Q: What does r2SCAN give for AgInTeS in I212121?
A: The n (E ∥ a) is 2.855, the n (E ∥ b) is 2.865 and the refractive index n<sub>c</sub> (E ∥ c) is 2.848.

Task: estimate the r2SCAN result for NaVO2F2 in P21.
Answer: maximum longitudinal piezoelectric stress coefficient 2.97 C m⁻², largest longitudinal piezoelectric modulus d 31.4 pC/N, max. shear d coefficient 36.3 pC/N, unsigned hydrostatic piezo coefficient d<sub>h</sub> 11.7 pC/N, maximum longitudinal g coefficient 105 mV m/N and maximum k_t² 26.1 %